According to HISS, a 2D sheet of InSe<sub>3</sub> (space group P1) (2-layer slab) (remark: doubtful) has a conduction band minimum below the vacuum level of 3.78 eV.
At the GGA-PBEsol level, the (11-20) O<sub>6</sub>SnTi<sub>2</sub> surface (space group P-31m) (d<sub>slab</sub> = 10.0 Å) shows a conduction band minimum below the vacuum level of 5.23 eV.
According to EV93, the (11-20) CrO<sub>6</sub>OsTl surface (space group P312) (d<sub>slab</sub> = 10.2 Å) has a conduction band minimum below the vacuum level of 5.22 eV.
At the mTASK level, the (100) ordered In<sub>0.6</sub>Al<sub>0.4</sub>P<sub>0.8</sub>As<sub>0.2</sub> surface (space group C2) (d<sub>slab</sub> = 9.1 Å) shows a conduction band minimum below the vacuum level of 3.30 eV.
At the GGA-PBEsol level, a 2D sheet of BrOSc shows a conduction band minimum below the vacuum level of 3.99 eV.
At the BEEF-vdW level, the (100) OSiSr<sub>3</sub> surface (space group Pnma) (d<sub>slab</sub> = 14.1 Å) shows a conduction band minimum below the vacuum level of 2.14 eV.
At the GGA-PBEsol level, the (11-20) surface of InGa3P3As (space group R3m) (7.9 Å film) shows a conduction band minimum below the vacuum level of 4.10 eV.
At the mTASK level, the (110) MgN<sub>2</sub>Zr surface (space group I4<sub>1</sub>/amd) (d<sub>slab</sub> = 7.9 Å) shows a conduction band minimum below the vacuum level of 1.39 eV.